HSE06 hybrid DFT predicts that the Ag interstitial in monoclinic HfO2 (net spin 0 μB at charge +1 and 1 μB at charge 0) (remark: one charge is never the lowest (negative U); the host also self-traps holes; such values missed their lab check) has an emission bandwidth at 0 K for hole capture by a center of charge 0 of 0.52 eV.